Calculated properties

PBEsol run on InAlS2O (space group C2) (remark: doubtful: the gap is so narrow that the bands may be inverted) finished: mean electron effective mass = 0.13 electron masses
LDA run on GeBi2Te4 (space group R-3m) finished: mean electron effective mass = 0.12 electron masses
SCAN run on Sb2S3 (space group R-3m) finished: mean electron effective mass = 0.19 electron masses
PBEsol run on ilmenite NaSbO3 finished: mean electron effective mass = 0.39 electron masses
LDA run on BiSbS3 (space group Cm), sheet, 1 layer finished: mean electron effective mass = 0.26 electron masses
AM05 run on In3AsP2 (space group Cc) finished: mean electron effective mass = 0.03 electron masses
PBEsol run on BaSrTiSnO6 (space group I-4) (remark: doubtful) finished: mean electron effective mass = 0.58 electron masses
r2SCAN+rVV10 run on TiAsCl (space group P3m1) (remark: doubtful) finished: mean electron effective mass = 5.15 electron masses
PBE+D3(BJ) run on Sb2Se3 (space group Pnma), nanosheet, 2-layer stack (remark: doubtful) finished: mean electron effective mass = 0.19 electron masses
r2SCAN+D3(BJ) run on ZrCl4 (space group P2/c) (remark: doubtful) finished: mean electron effective mass = 3.14 electron masses
PBE run on Ba3CaF4Cl4 (space group I4mm) finished: mean electron effective mass = 0.63 electron masses
r2SCAN+D3(BJ) run on Ga2SeS (space group P3m1), sheet, 2 layers finished: mean electron effective mass = 0.44 electron masses
revTPSS run on ordered Si1.5Ge1.5N4 (space group C2) finished: mean electron effective mass = 0.34 electron masses
r²SCAN run on In2Ga2BAlAs6 (space group Cm) (remark: doubtful) finished: mean electron effective mass = 0.35 electron masses
LDA run on WSSe (space group P-3m1), nanosheet, 4-layer stack finished: mean electron effective mass = 0.56 electron masses
PBEsol run on ordered Cs0.5Rb0.5O (space group Imm2) finished: mean electron effective mass = 0.59 electron masses
LDA run on Mg2CdPbF8 (space group I4/mmm) (remark: doubtful) finished: mean electron effective mass = 2.02 electron masses
r²SCAN run on ordered Na0.5Li0.5H2N (space group Fdd2) finished: mean electron effective mass = 0.48 electron masses
PBE run on In2Ga4P3As3 (space group Cm) finished: mean electron effective mass = 0.04 electron masses
vdW-DF-C09 run on Mg4Zn2S3Te3 (space group Cm) finished: mean electron effective mass = 0.21 electron masses
PBE+D3(BJ) run on HfSn3Se2S6 (space group C2/m) finished: mean electron effective mass = 0.48 electron masses
r²SCAN run on Ag2As2S3Se3 (space group Cm) (remark: doubtful) finished: mean electron effective mass = 0.17 electron masses
PBEsol run on ordered Sc2.5In0.5YN4 (space group Pm) finished: mean electron effective mass = 0.23 electron masses
SCAN run on ordered Mg0.25Zn0.25Cd0.5O (space group Amm2) finished: mean electron effective mass = 0.19 electron masses